Computed values

compound & symmetry & theory & remark & excess enthalpy over a mechanical mixture of Immm Zr$_3$B$_4$ and Immm Mn$_3$B$_4$ [meV atom⁻¹] \\
\hline
ZrMn$_2$B$_4$ & Imm2 & WC & doubtful: it includes the strain energy of another functional's geometry & 147.8 \\